Simulation summary

Task: estimate the DFT-r2SCAN result for La2Ir7 in R-3m.
Answer: plasma energy 2.94 eV, square root of the mean-square Fermi velocity 2.63 ×10⁵ m/s, electrical resistivity times electron MFP 16.2 ×10⁻¹⁶ Ω m², smallest intraband plasma frequency 2.46 eV, highest plasma frequency ωp in any direction 3.16 eV and ρ0λ along the best axis 14.3 ×10⁻¹⁶ Ω m²

Task: estimate the DFT-r2SCAN result for cubic Mn23C6 in Fm-3m.
Answer: plasma energy 1.34 eV, square root of the mean-square Fermi velocity 1.37 ×10⁵ m/s, electrical resistivity times electron MFP 39.8 ×10⁻¹⁶ Ω m² and current spin polarization -32 %

Task: estimate the DFT-r2SCAN result for tetragonal ZrZn2Si in P4/mmm.
Answer: plasma energy 5.92 eV, square root of the mean-square Fermi velocity 9.50 ×10⁵ m/s, electrical resistivity times electron MFP 14.1 ×10⁻¹⁶ Ω m², smallest intraband plasma frequency 5.29 eV, highest plasma frequency ωp in any direction 6.21 eV and ρ0λ along the best axis 12.9 ×10⁻¹⁶ Ω m²

Task: estimate the DFT-r2SCAN result for tetragonal Hf2PdGa in P4/mmm.
Answer: plasma energy 4.40 eV, square root of the mean-square Fermi velocity 4.67 ×10⁵ m/s, electrical resistivity times electron MFP 12.6 ×10⁻¹⁶ Ω m², smallest intraband plasma frequency 3.90 eV, highest plasma frequency ωp in any direction 4.63 eV and ρ0λ along the best axis 11.2 ×10⁻¹⁶ Ω m²

Q: What does DFT-r2SCAN give for hexagonal Y3Au5 in P-62m?
A: The plasma energy is 3.65 eV, the square root of the mean-square Fermi velocity is 4.95 ×10⁵ m/s, the electrical resistivity times electron MFP is 19.9 ×10⁻¹⁶ Ω m², the smallest intraband plasma frequency is 3.34 eV, the highest plasma frequency ωp in any direction is 4.21 eV and the ρ0λ along the best axis is 14.3 ×10⁻¹⁶ Ω m².

Q: What does DFT-r2SCAN give for orthorhombic LaZn5Al7 in Imm2?
A: The plasma energy is 5.94 eV, the square root of the mean-square Fermi velocity is 7.81 ×10⁵ m/s, the electrical resistivity times electron MFP is 11.8 ×10⁻¹⁶ Ω m², the smallest intraband plasma frequency is 5.83 eV, the highest plasma frequency ωp in any direction is 6.11 eV and the ρ0λ along the best axis is 11.3 ×10⁻¹⁶ Ω m².

Task: estimate the DFT-r2SCAN result for hexagonal BaSr4Al5Sn in P-6m2.
Answer: plasma energy 2.54 eV, square root of the mean-square Fermi velocity 4.43 ×10⁵ m/s, electrical resistivity times electron MFP 35.8 ×10⁻¹⁶ Ω m², smallest intraband plasma frequency 2.44 eV, highest plasma frequency ωp in any direction 2.72 eV and ρ0λ along the best axis 34.3 ×10⁻¹⁶ Ω m²

Task: estimate the DFT-r2SCAN result for orthorhombic YMg4Pt in Pmma.
Answer: plasma energy 3.81 eV, square root of the mean-square Fermi velocity 5.08 ×10⁵ m/s, electrical resistivity times electron MFP 18.3 ×10⁻¹⁶ Ω m², smallest intraband plasma frequency 2.70 eV, highest plasma frequency ωp in any direction 4.53 eV and ρ0λ along the best axis 13.6 ×10⁻¹⁶ Ω m²

Q: What does r2SCAN+rVV10 give for monoclinic Sr4Sn2Bi5 in P2/m?
A: The plasma energy is 3.92 eV, the square root of the mean-square Fermi velocity is 6.84 ×10⁵ m/s, the electrical resistivity times electron MFP is 23.5 ×10⁻¹⁶ Ω m², the smallest intraband plasma frequency is 3.38 eV, the highest plasma frequency ωp in any direction is 4.43 eV and the ρ0λ along the best axis is 21.7 ×10⁻¹⁶ Ω m².

Q: What does DFT-r2SCAN give for HfTi5Fe4 in P4/mmm?
A: The plasma energy is 3.11 eV, the square root of the mean-square Fermi velocity is 3.03 ×10⁵ m/s, the electrical resistivity times electron MFP is 17.6 ×10⁻¹⁶ Ω m², the smallest intraband plasma frequency is 2.00 eV, the highest plasma frequency ωp in any direction is 3.54 eV and the ρ0λ along the best axis is 13.6 ×10⁻¹⁶ Ω m².

Task: estimate the DFT-r2SCAN result for tetragonal Pt12AgSn3 in P4/mmm.
Answer: plasma energy 3.12 eV, square root of the mean-square Fermi velocity 2.99 ×10⁵ m/s, electrical resistivity times electron MFP 17.3 ×10⁻¹⁶ Ω m², smallest intraband plasma frequency 1.92 eV, highest plasma frequency ωp in any direction 3.57 eV and ρ0λ along the best axis 13.9 ×10⁻¹⁶ Ω m²

Task: estimate the DFT-r2SCAN result for tetragonal Ta4Rh5 in I4/mmm.
Answer: plasma energy 2.93 eV, square root of the mean-square Fermi velocity 2.53 ×10⁵ m/s, electrical resistivity times electron MFP 16.1 ×10⁻¹⁶ Ω m², smallest intraband plasma frequency 2.67 eV, highest plasma frequency ωp in any direction 3.38 eV and ρ0λ along the best axis 12.1 ×10⁻¹⁶ Ω m²